First-principles data

crystal  space group  case  functional  result  expt.
Pd4In3  R-3  +0.75% uniaxial strain parallel to [1-100]  r2SCAN  cell length c 5.608 Å; crystallographic density Dx 10.65 g cm⁻³; mean NN distance 2.740 Å; d_min(Pd–first shell) 2.730 Å; distance from Pd to its farthest first-shell neighbor 3.577 Å; average transverse strain -0.301 %  -
V2AlC MAX phase  P63/mmc  +0.75% biaxial strain in the (10-10) plane  r2SCAN  cell length c 13.22 Å; crystallographic density Dx 4.891 g cm⁻³; mean NN distance 2.193 Å; d_min(V–first shell) 2.011 Å; distance from V to its farthest first-shell neighbor 2.020 Å; strain perpendicular to the (10-10) plane -0.412 %  unstrained V2AlC (H phase (Cr2AlC type), P63/mmc): a = 2.913, c = 13.14 Å; unstrained V2AlC (P63/mmc): density = 4.81 g/cm³ (polycrystal)